First-principles data

Crystal	Symmetry	Case	Method	Remark	Result
Mg4GaSn5	P4/mmm	(101) surface, 9.9 Å film	HSE	-	calculated band gap 0.00 eV
NaBaTa2O6	Cmmm	neutral Na-on-Ta antisite, 30-atom cell	r2SCAN+D3(BJ)	-	DOS near EF (about ±0.4 eV) 0.513 states/eV per atom
tetragonal NbCoAl5	P4/mmm, No. 123	Ir atom occupying a Co lattice site, 1 out of 4	GGA-PBEsol	-	DOS near EF (about ±0.4 eV) 0.493 states/eV per atom
tetragonal LaScP	I4/mmm, No. 139	Zr atom occupying a Sc lattice site, x_Zr = 25%	r2SCAN-L	-	DOS near EF (about ±0.4 eV) 1.164 states/eV per atom
orthorhombic Cs2PdAuO4	Amm2, No. 38	-	GGA-PBEsol	-	bulk modulus B 29 GPa
tetragonal ordered Mg0.25Cd0.25Hg0.5Te0.125Se0.875	I4mm, No. 107	-	GGA-PBEsol	doubtful: the cell and its end members may not have kept one structure	ΔH_mix relative to MgCdHg2Te4 (P4mm) and MgCdHg2Se4 (P4mm) 28.73 meV per atom
Sc8GeAs5	I-4	-	r2SCAN+SOC	-	DOS near EF (about ±0.4 eV) 0.859 states/eV per atom
tetragonal BaZn3Ga (100) surface	I4mm, No. 107	9.0 Å thick film	HSE12s	doubtful: it includes the strain energy of another functional's geometry	surface formation energy 0.71 J/m2
orthorhombic Al3Ga2NP4	Imm2, No. 44	-	r²SCAN	-	electron band mass 0.44 mₑ
trigonal MgCdZnSe3 (11-20) surface	P3m1, No. 156	10.4 Å thick film	HSE	-	surface formation energy 0.36 J/m2
cubic Ta4SiSe8	F-43m, No. 216	As atom occupying a Si lattice site, 1 out of 4	r2SCAN+SOC	-	DOS near EF (about ±0.4 eV) 0.461 states/eV per atom
monoclinic Pd2NiAu3Sn6 (100) surface	C2/m, No. 12	10.8 Å thick film	GGA-PBEsol	-	work function Φ 4.28 eV
Nb2Cr3Fe	R-3m	-	vdW-DF-cx	-	DOS near EF (about ±0.4 eV) 1.258 states/eV per atom; spin polarization around the Fermi energy 8.48 %; maximum local spin moment 1.323 Bohr magnetons
orthorhombic Mg4La2PtPd	Amm2, No. 38	Ba atom occupying a La lattice site (next to 10 Mg and 3 Pd), 1 out of 6	OFR2	doubtful: it includes the strain energy of another functional's geometry	substitution energy 0.65 eV
monoclinic ordered Mg0.5Hg0.5Se (010) surface	Cm, No. 8	4.3 Å thick film	LDA	-	E_vac − E_CBM 4.00 eV
wolframite-type GaTaO4 (010) surface	-	5.6 Å thick film	HSE	doubtful: the cells may differ in a second way, such as a distortion that only some of them made, so their differences needn't come from the stated change	calculated direct band gap 5.480 eV